According to scalar-relativistic Hartree-Fock, an isolated pair of neutral Lu atoms (lowest electronic state found, classical scattering by the repulsive part of the potential, by centre-of-mass energy) (remark: not checked against measurements) has a transport cross section at 100 eV of 5.23 Å², a transport cross section at 300 eV of 3.40 Å², a transport cross section at 1000 eV of 2.05 Å² and a transport cross section at 3000 eV of 1.22 Å².

At the scalar-relativistic r2SCAN level, an isolated pair of neutral Ta and Pb atoms (lowest electronic state found, classical scattering by the repulsive part of the potential, by centre-of-mass energy) (remark: not checked against measurements) shows a transport cross section at 100 eV of 5.95 Å², a transport cross section at 300 eV of 3.89 Å², a transport cross section at 1000 eV of 2.28 Å² and a transport cross section at 3000 eV of 1.33 Å².